{"compound": "AuBaBiCa", "space_group": "#129", "method": "the learned potential PET-MAD, at its own relaxed structure and not DFT's", "equilibrium volume V_0 from a machine-learned potential [Å³/atom]": 31.69, "MLIP formation energy [eV per atom]": -0.982, "ΔE above competing phases (ML potential) [meV per atom]": 43}
{"compound": "Ba2CrF6", "space_group": "P-1", "method": "r²SCAN+U", "formation energy [eV per atom]": -3.70}
{"compound": "Ca5H12Os2", "space_group": "#8", "method": "r2SCAN", "ρ [g/cc]": 4.20, "energy of cohesion [eV per atom]": 3.47}
{"compound": "Cu3BSe4", "space_group": "I-42m", "method": "HSEsol", "total magnetic moment per atom [μB per atom]": 0.09}
{"compound": "Ba4Cd3O4S3", "space_group": "#186", "system": "gap: HSE06", "method": "the Bethe-Salpeter equation (on r²SCAN's bands, from HSE06's gap)", "first bright exciton energy (based on the HSE06 gap) [eV]": 2.89}
{"compound": "Cl5MnTi", "space_group": "#12", "method": "r²SCAN+U", "formation energy [eV per atom]": -1.78}
{"compound": "B2S4Ti3Zr3", "space_group": "#156", "method": "r2SCAN", "bulk modulus B [GPa]": 151}
{"compound": "ThSbAs", "space_group": "P4/nmm", "method": "r²SCAN+rVV10", "ρ [g/cc]": 8.98, "ΔE vs. competing phases [meV per atom]": -24, "energy of cohesion [eV per atom]": 5.24, "DOS at the Fermi level [per eV per atom]": 0.26}